Calculations on gaseous Al2(NHtBu)2(NMe2)4 (from the crystal with space group P21/c, 2 formula units per primitive cell) with rev-vdW-DF2 yield a net dipole moment of 0.00 D and a mean Al–N bond distance of 1.892 Å.